Computed values

- aqueous-phase Si–N bond cleavage by H2O in the silicon nitride model cluster SiF3-N(SiH3)2, associative pathway in pure water, 4 extra explicit H2O: ωB97M-V/SMD//B3LYP-D4 (remark: this method missed its lab check) ΔG(isolated reactants → Si–N cleavage TS4) at 25 °C 12.4 kJ/mol, free energy of the product complex with respect to the isolated reactants at 25 °C -18.6 kJ/mol
- the aqueous cleavage of the Si-N bond of Si(NH2)F2-N(SiH3)2 (a cluster model of silicon nitride) by H2F3⁻, 3 further explicit waters, etchant at 1 mol/L, associative path: r2SCAN-D4/SMD//B3LYP-D4 (remark: this method missed its lab check) ΔG‡ of TS4 measured from the separated reactants at 25 °C (step with 2 H transfers) -68.1 kJ/mol, Gibbs free energy change from the separated reactants to the fourth intermediate (an adduct) at 25 °C -95.3 kJ/mol, relative Gibbs energy of transition state 5 (Si–N scission, 25 °C, separated reactants = 0) -70.3 kJ/mol, free energy of the product complex with respect to the isolated reactants at 25 °C -146.0 kJ/mol
- aqueous HF-mediated cleavage of Si-O in SiF3-OAl(OH)3⁻, a cluster mimicking Al silicate, 1 M etchant, 3 more waters treated explicitly, associative channel: LC-ωPBE-D3(BJ)/SMD//B3LYP-D4 (remark: this method missed its lab check; in ωB97M-V/SMD it lies below a neighboring minimum, so is no barrier from that side; includes the metal's uptake of water; the metal may hold too few waters; forms with a further bridge, which can be much lower, were left out) TS4 Gibbs energy ΔG referenced to the separate reactants at 25 °C (transfer of hydrogen) -10.1 kJ/mol
- aqueous-phase F⁻ attack that cleaves the Si–N bond of the SiN_x model cluster SiF3-NHSiH3, 1 M etchant, 6 more waters treated explicitly, associative channel: LC-ωPBE-D3(BJ)/SMD//B3LYP-D4 (remark: this method missed its lab check; in ωB97M-V/SMD it lies below a neighboring minimum, so is no barrier from that side) ΔG‡ of TS4 measured from the separated reactants at 25 °C (step with 2 H transfers) -17.9 kJ/mol
- Si–O bond cleavage in SiF3-OGa(OH)2(H2O) (gallium silicate cluster model) by H3PO4 in aqueous solution, 1 M etchant, 3 more waters treated explicitly, associative channel: PBE0-D3(BJ)/SMD//B3LYP-D4 (remark: this method missed its lab check; in ωB97M-V/SMD it lies below a neighboring minimum, so is no barrier from that side; includes the metal's uptake of water; the metal may hold too few waters; forms with a further bridge, which can be much lower, were left out) ΔG‡ of TS4 measured from the separated reactants at 25 °C (step with 2 H transfers) -5.6 kJ/mol
- the aqueous cleavage of the Si-C bond of SiF3-C(SiH3)3 (a cluster model of SiC or SiCO) by HF2⁻, 3 further explicit waters, etchant at 1 mol/L, associative path: PBE0-D3(BJ)/SMD//B3LYP-D4 (remark: this method missed its lab check; in ωB97M-V/SMD it lies below a neighboring minimum, so is no barrier from that side) ΔG‡ of TS4 measured from the separated reactants at 25 °C (step with 2 H transfers) 71.4 kJ/mol
- the aqueous cleavage of the Hf-O bond of HfF3-OSi(OH)3 (a cluster model of a silicate of Hf) by H3PO4, 3 further explicit waters, etchant at 1 mol/L, a path on which the metal first binds the new group: LC-ωPBE-D3(BJ)/SMD//B3LYP-D4 (remark: this method missed its lab check; includes the metal's uptake of water; the metal may hold too few waters; forms with a further bridge, which can be much lower, were left out) ΔG(isolated reactants → Hf–O cleavage TS4) at 25 °C -56.5 kJ/mol
- the aqueous cleavage of the Si-N bond of Si(NH2)2(OH)-NHSiH3 (a cluster model of silicon nitride) by H3PO4, 1 further explicit water, etchant at 1 mol/L, associative path: ωB97M-V/C-PCM//B3LYP-D4 (remark: this method missed its lab check; no saddle was found, so a constrained structure stands in for it) ΔG(isolated reactants → Si–N cleavage TS4) at 25 °C -29.2 kJ/mol